Computed values

[LDA] wurtzite Zn0.67Mg0.33O doped with Zr (4.17% of cation sites), charge-compensated by cation vacancies (4.17% of cation sites), fully relaxed, single Zn28Mg16Zr2O48 SQS, single domain (remark: not checked against measurements): elastic stiffness coefficient c11 (Voigt notation) = 188 GPa, elastic stiffness coefficient c12 (Voigt notation) = 116 GPa, elastic stiffness coefficient c13 (Voigt notation) = 101 GPa, elastic stiffness coefficient c33 (Voigt notation) = 129 GPa, elastic stiffness coefficient c44 (Voigt notation) = 43 GPa
[r²SCAN+SOC] MoNi3 (space group Pmmn), r2SCAN structure, axes a < c < b: ρλ along the a axis at constant λ = 21.1 ×10⁻¹⁶ Ω m², b-axis ρ₀λ figure of merit in the constant-mean-free-path approximation = 4.92 ×10⁻¹⁶ Ω m², ρ₀λ product along c (constant mean free path approximation) = 29.0 ×10⁻¹⁶ Ω m², product of bulk resistivity and electron mean free path ρ_0λ (constant λ, conductivity averaged over directions) = 10.5 ×10⁻¹⁶ Ω m²
[HSE] interstitial O in amorphous InGaZnO4 of low density (4.75 g/cm³), at a site where it rests at charge 0 as a peroxide ion, with O bonded to Ga at 1.91 Å, Zn at 2.03 Å, and O bonded to Ga at 1.89 Å, Zn at 2.20 Å (remark: a learned potential made the glass; not checked against measurements, and a related check on crystals missed; a single hole may be bound too weakly; one site in one model; a lower form of another sort isn't counted): effective electron correlation energy (U) = -0.96 eV
[r²SCAN-D4//ωB97X-D3(BJ)] gas-phase dissociation BMeI2 → BMeI + I (remark: not checked against measurements): ΔE_diss(0 K) = 3.38 eV
[harmonic transition-state theory on r²SCAN+rVV10//rev-vdW-DF2] AlClF2* → AlClF* + F* on Al/Ir-terminated IrAl(110) (remark: the same calculation in rev-vdW-DF2 missed its lab check on barriers): log10 k_fwd (s⁻¹) at 200 °C = 4.4, log10 k_fwd (s⁻¹) at 300 °C = 5.9, log10 k_fwd (s⁻¹) at 400 °C = 7.0, log10 of the reverse reaction rate per site in s⁻¹ at unit coverages and 300 °C = 11.6, log10 of the reactive sticking coefficient at 300 °C = 0.0
[detailed balance with unit sticking on optB88-vdW//rev-vdW-DF2] O2/Ru(10-15) adsorption system (remark: the same calculation in rev-vdW-DF2 missed its lab check on binding energies; some starts fell apart, so it may be short-lived): log10(k_des/s⁻¹) at 200 °C = -13.8, log10(k_des/s⁻¹) at 300 °C = -8.6, log10(k_des/s⁻¹) at 400 °C = -4.9
[DD-RSH-CAM] zinc-blende AlAs, B interstitial defect: closest boron–arsenic distance, charge state +1 = 1.84 Å, closest boron–aluminum distance, charge state 0 = 2.16 Å, closest boron–aluminum distance, charge state -1 = 2.05 Å
[r²SCAN+rVV10 with PBEsol's Born charges and ε∞] rutile phase of TiO2, (100) film strained 50% of the way to the lattice of RhO2, space group Pnn2, the ideal rutile cell's axes, single domain at 0 K and fixed strain (remark: this method missed its lab check; functionals disagree on whether it's polar; the cell is polar, so this may be a frozen ferroelectric's response; undoped rutile TiO2 comes out much too soft): mean static relative permittivity = 485, static dielectric constant perpendicular to the film = 363, static ε_r (E ∥ a) = 363, static κ along the b axis = 310, static relative permittivity along the c axis = 780
[r²SCAN+rVV10] initially bare α-quartz SiO2(0001), closed by siloxane bridges, after adsorbing 4.9 HCl per nm², 1.44 nm² cell (remark: a rebuilt layer, which a real surface needn't reach; from a provisional projection): ICOHP_avg,before of retained O–Si back bonds for surface O that ends up bonded to 1 added H = -9.01 eV, avg. ICOHP (O–Si back bonds, intact), after modification, surface O bound to 1 added H = -9.20 eV
[rev-vdW-DF2] CH2C(CH)OH/Cu(111) adsorption system: Bader net charge Q_ads = -0.58 e, ΔΦ (after minus before adsorption) at one adsorbate per 0.9 nm² = -0.50 eV, highest adsorbate normal-mode frequency (harmonic approximation) = 3610 cm^-1
[transition-state theory on HSE06-D3(BJ)//r²SCAN+rVV10] (0001) surface of β-Si3N4 covered by 6.0 NH2 and 6.0 NH per nm², reaction N-H* + InMe3 → N-InMe2* + CH4 (first ligand exchange), 1.50 nm² supercell (remark: r2SCAN+rVV10 missed its lab check on barriers): log10 k (s⁻¹) for barrier crossing from the adsorbed state, 400 °C = 3.4
[r²SCAN] In-Ga-Zn oxide (amorphous, 3:1:2 metal atomic ratio), O atom (neighbours In at 2.14 Å (which has 6 O), In at 2.15 Å (5 O), In at 2.20 Å (5 O), In at 2.53 Å (5 O); 2.52 Å from the defect) at an O vacancy (charge +1; the missing O was bonded to 3 In; nearest metals In at 2.0 Å, In at 2.0 Å, In at 2.2 Å, Ga at 3.5 Å and Zn at 3.7 Å) (remark: a learned potential made the glass; this form is never the stable one in HSE06): N_s↑ − N_s↓ in the atom's PAW sphere = 0.008 electrons, spin-up minus spin-down p occupancy of the atom's PAW sphere = 0.037 electrons
[optB88-vdW//rev-vdW-DF2] conversion of adsorbed CH3CCH2 and adsorbed oxygen into adsorbed CH3CCH and adsorbed OH on W(110) (remark: not checked against measurements): reaction energy with each species adsorbed separately = -0.07 eV
[r²SCAN + T-matrix and Boltzmann transport] cubic BAs (space group F-43m), O on As's site, charge -1, 2 unpaired electrons, O relaxed off the site, no free-carrier scattering, 1e20 defects/cm³ (remark: this method missed its lab check on dopants that give free carriers; leaves out scattering by the defect's spin or reorientation): lattice thermal conductivity κ_L at 300 K in the mass-only approximation for defect scattering = 234 W/m-K, phonon thermal conductivity at 300 K with defect-induced force-constant changes but no mass difference = 107 W/m-K
[PBE0-D3(BJ)/SMD//B3LYP-D4 with no outer waters] the aqueous conversion of C10H16N2O8 (singlet, protonated at amine N ×2 and carboxyl O ×2) to C10H16N2O8 (singlet, closed by a hydrogen bond from an acidic OH to another of its oxygens, protonated at amine N ×2 and carboxyl O ×2), ligand, in any protonation state: ethylenediaminetetraacetate (remark: not checked against measurements): ΔG°(25 °C) = -7.3 kJ mol⁻¹
[transition-state theory on optB88-vdW//r²SCAN+rVV10] bare NiSi(010), in the setting Pnma, whose b is the shortest axis, reaction [C4H9S]* + HfCl4 → Cl* + [C4H9S]HfCl3 at a full inhibitor layer of butanethiol (bound by BuSH → C4H9S* + H*; 4.4 per nm²), less one molecule per cell,, 1.13 nm² cell, gas at 10 Pa (remark: not checked against measurements; from a constrained structure, not a true saddle; the reference layer relaxed to a lower form; the separated products may be too high; the slab has a lower form; with estimated vibrations): lg(r_net / s⁻¹) per site, competing pathways excluded, T = 150 °C = -7.9, lg(r_net / s⁻¹) per site, competing pathways excluded, T = 250 °C = -4.0, lg(r_net / s⁻¹) per site, competing pathways excluded, T = 350 °C = -2.3
[ωB97M-V//r²SCAN+rVV10] EtCOOH adsorbed on hydroxylated monoclinic HfO2(-111), with 2.3 terminal OH and 2.3 bridging OH per nm², coverage 0.76 × 10¹⁴ cm⁻², molecular state (remark: not checked against measurements; at best metastable, as a reacted form is lower in r2SCAN+rVV10): binding energy to the surface (negative if bound) = -1.65 eV
[HISS] interstitial hydrogen in amorphous indium gallium zinc oxide (In:Ga:Zn = 1:3:2) (remark: a learned potential made the glass; not checked against measurements; some of its traps are shallow in r2SCAN, and may ionise in a larger cell): σ[ε(+1/-1)], site-to-site = 0.17 eV, standard deviation of the (+1/-1) charge transition level over sites, after any downhill hop in each charge state = 0.17 eV
[scalar-relativistic r²SCAN] isolated Al⁰–Sr⁰ atom pair, energetically lowest electronic state obtained: energy of the highest occupied orbital at an internuclear distance of 1.8 Å = -2.50 eV, energy of the highest occupied orbital at an internuclear distance of 2 Å = -3.20 eV, energy of the highest occupied orbital at an internuclear distance of 2.2 Å = -3.32 eV, energy of the highest occupied orbital at an internuclear distance of 2.4 Å = -3.49 eV, energy of the highest occupied orbital at an internuclear distance of 2.6 Å = -3.42 eV, energy of the highest occupied orbital at an internuclear distance of 2.8 Å = -3.23 eV
[B2GP-PLYP-D3(BJ)//ωB97X-D3(BJ)] gas-phase dissociative ionization e⁻ + BH2(NHtBu) → BH2⁺ + NHtBu + 2 e⁻ (remark: not checked against measurements): 0 K thermochemical threshold energy = 13.99 eV
[GGA-PBEsol] Co20Si80 with an amorphous structure, melt-and-quench method (remark: not fully relaxed; a learned potential made the glass): density (ρ) = 3.93 g cm⁻³
[r²SCAN+rVV10] hydroxylated α-Al2O3(0001) (15.3 nm⁻² bridging OH) with 10.2 nm⁻² of the OH exchanged for Cl, removal of one surface atom as AlCl3(g), 1.37 nm² supercell (remark: not checked against measurements; a rebuilt layer, which a real surface needn't reach; an upper bound): energy required for removal at the least strongly held site found, any ligands being taken from the surface = 1.40 eV
[r²SCAN] Chevrel-phase Mo3Se4, r2SCAN-relaxed structure: ρλ along the a axis at constant λ = 64.9 ×10⁻¹⁶ Ω m², ρ₀λ product along c (constant mean free path approximation) = 100 ×10⁻¹⁶ Ω m², product of bulk resistivity and electron mean free path ρ_0λ (constant λ, conductivity averaged over directions) = 73.6 ×10⁻¹⁶ Ω m²
[binary-encounter-Bethe (BEB) theory on Hartree-Fock orbitals with an ωB97M-V threshold] gaseous MoMeCl2, name: dichloro(methyl)molybdenum (remark: not checked against measurements; Hartree-Fock's electronic state may differ from DFT's): Maxwellian-averaged ionization rate coefficient at an electron temperature of 2 eV = 2.9e-16 m³/s, Maxwellian-averaged ionization rate coefficient at an electron temperature of 3 eV = 2.5e-15 m³/s, Maxwellian-averaged ionization rate coefficient at an electron temperature of 5 eV = 1.8e-14 m³/s, Maxwellian-averaged ionization rate coefficient at an electron temperature of 10 eV = 9.4e-14 m³/s
[GGA-PBEsol] cell of 16 MgO formula units in the NaCl structure with 2 Be substituting for Mg, one quasi-random cell, (001) film at +2% biaxial strain, space group P1, pseudocubic axes a ≤ b, single domain at 0 K and fixed strain (remark: the same calculation in r2SCAN+rVV10 missed its lab check; r2SCAN+rVV10 misses the rise in permittivity seen in real (Be,Mg)O films): mean static relative permittivity = 11.2, static dielectric constant perpendicular to the film = 8.85, static ε_r (E ∥ a) = 12.0, static κ along the b axis = 12.7, static relative permittivity along the c axis = 8.85
[r²SCAN] CoSi2 (space group Fm-3m), Ru interstitial defect: partial charge on ruthenium from Bader analysis = -0.80 e, Ru site moment, m(Ru) = 0.0 Bohr magnetons, Ω_rel = 8.7 Å^3, d_min(Ru-Si) = 2.44 Å, d_min(Ru-Co) = 2.63 Å
[r²SCAN] near-interface oxygen vacancy in a-HfO2/a-InGaZnO4, 4.0 Å into a-InGaZnO4 from interface 1, 3 Ga neighbors (E_F = E_VBM of a-InGaZnO4, μ set by O2 molecules) (remark: one site in one model; not converged with the cell's size; not checked against measurements): ΔE_f, charge state +1 = 2.79 eV, ΔE_f, charge state 0 = 4.19 eV
[r²SCAN] Si(100)-(2×1), with one OH and one H on each dimer, and every OH on the same side of the row, then modified (OH replaced by F: 1.7 per nm²), recoil ejection of F from the surface, kick along the outward normal to the F atom, which has 1 F-Si bond to the surface and lies 0.66 Å below the highest atom, 1.18 nm² cell at 0 K (remark: Bader's method divides the host's own bonds unreliably): mean partial charge from Bader analysis on the silicon attached to it before momentum transfer = 0.75 e
[ωB97M-V//ωB97X-D3(BJ)] gaseous ReF3⁻, quartet, anion of: rhenium trifluoride: sextet–quartet electronic energy gap, E(sextet) − E(quartet) = 0.41 eV
[r²SCAN ΔSCF on r²SCAN+rVV10 geometries] Ge(100)-p(2×2) (clean, buckled dimers), C atom (in C2H5Zn; bonded to 2 H, C and Zn) of reacted ZnEt2 (split into C2H5Zn (on Ge) and C2H5 (on Ge)), coverage = 0.78/nm2 (remark: not checked against measurements; other products may be lower): core-level C 1s binding-energy shift (relative to C bonded to 2 H, C and Zn in gaseous ZnEt2) = -1.16 eV, initial-state part of the C 1s shift (relative to C bonded to 2 H, C and Zn in gaseous ZnEt2) = 0.63 eV, final-state (screening) part of the C 1s shift (relative to C bonded to 2 H, C and Zn in gaseous ZnEt2) = -1.79 eV
[HSE06 on r²SCAN+rVV10 geometries] Ti-doped monoclinic HfO2 (P21/c) with 18.8% of cation sites substituted, fully relaxed, single Hf26Ti6O64 SQS (remark: not checked against measurements): calculated bandgap energy (counting any defect levels) = 4.5 eV
[r²SCAN-D4//PBE0-D3(BJ)] gas-phase reaction InI2 → InI + I (remark: not checked against measurements): bond-breaking enthalpy at 298 K = 113.9 kJ mol⁻¹